{"compound": "orthorhombic CoLiSbO4", "space_group": "Imma", "method": "r2SCAN+U+rVV10", "shear modulus [GPa]": 60, "Young's modulus [GPa]": 152}
{"compound": "Cu2Mg3(AsO4)4", "space_group": "P1", "method": "r2SCAN+U", "shear modulus [GPa]": 32, "Young's modulus [GPa]": 80}
{"compound": "monoclinic GdRb3Br6", "space_group": "C2", "method": "r²SCAN", "shear modulus [GPa]": 4, "Young's modulus [GPa]": 10}
{"compound": "CoLuO3 perovskite", "space_group": "Pnma", "method": "r²SCAN", "shear modulus [GPa]": 114, "Young's modulus [GPa]": 294}
{"compound": "tetragonal MnMg3Te4", "space_group": "P-4m2", "method": "r²SCAN", "shear modulus [GPa]": 13, "Young's modulus [GPa]": 36}
{"compound": "tetragonal BiIn2Ca", "space_group": "P4/mmm", "method": "r2SCAN+rVV10", "shear modulus [GPa]": 15, "Young's modulus [GPa]": 40}
{"compound": "hexagonal VMgB4", "space_group": "P6/mmm", "method": "GGA-PBEsol", "shear modulus [GPa]": 173, "Young's modulus [GPa]": 403}
{"compound": "tetragonal NiCoSi4", "space_group": "P4/mmm", "method": "r²SCAN", "shear modulus [GPa]": 88, "Young's modulus [GPa]": 228}